Simulation summary

HSE06+D3 predicts that SO2 (Aea2) (at 0.5 GPa) has a distance from sulfur to the furthest atom in its first coordination sphere of 1.423 Å and a relative volume variation of -5.857 %.
HSE06 gives monoclinic tin(II) sulfide (P2_1/m) (+1.5% (010) biaxial strain) a distance from sulfur to the furthest atom in its first coordination sphere of 3.340 Å and a relative change in the (010) interplanar spacing of -0.748 %.
r²SCAN gives orthorhombic silver tetrathiophosphate (Pmn2_1) (-3.6% axial strain in the [010] direction) a distance from sulfur to the furthest atom in its first coordination sphere of 2.064 Å and a mean transverse strain ε_trans of 2.024 %.
HSE06 predicts that orthorhombic bismuth oxysulphide (Pnnm) (under an applied pressure of 3 GPa) (remark: doubtful: the cell's symmetry or starting geometry may have kept it from a lower structure) has a distance from sulfur to the furthest atom in its first coordination sphere of 3.790 Å and a relative volume variation of -4.864 %.
rVV10 predicts that triclinic C17H22O5S (P1) (under an applied pressure of 3 GPa) has a distance from sulfur to the furthest atom in its first coordination sphere of 1.844 Å and a relative volume variation of -12.19 %.
HSE06+D3 predicts that Ga2SeS (Cm) (-1% uniaxial strain along [100]) has a distance from sulfur to the furthest atom in its first coordination sphere of 2.370 Å and a mean transverse strain ε_trans of 0.872 %.
r²SCAN predicts that TiSn3S6Se2 (C2) (-1.6% biaxial strain in the (100) plane) has a distance from sulfur to the furthest atom in its first coordination sphere of 2.639 Å and a relative change in the (100) interplanar spacing of 1.489 %.
r2SCAN+rVV10 gives MoS3 (Pnma) (+1.2% biaxial strain in the (001) plane) a distance from sulfur to the furthest atom in its first coordination sphere of 2.541 Å and a relative change in the (001) interplanar spacing of -0.827 %.
r2SCAN+D3(BJ) gives monoclinic HfZr2S3Te3 (Cm) (-1.2% (001) biaxial strain) a distance from sulfur to the furthest atom in its first coordination sphere of 2.589 Å and a relative change in the (001) interplanar spacing of 0.659 %.
r²SCAN gives PdS2 (Pnnm) a distance from sulfur to the furthest atom in its first coordination sphere of 2.023 Å.
r2SCAN+rVV10 predicts that monoclinic ZrTiSSe3 (Pm) (+1% axial strain in the [001] direction) has a distance from sulfur to the furthest atom in its first coordination sphere of 2.552 Å and a mean transverse strain ε_trans of -0.199 %.
r2SCAN+D3(BJ) gives C20H12N4S4 (C2/c) a distance from sulfur to the furthest atom in its first coordination sphere of 1.739 Å.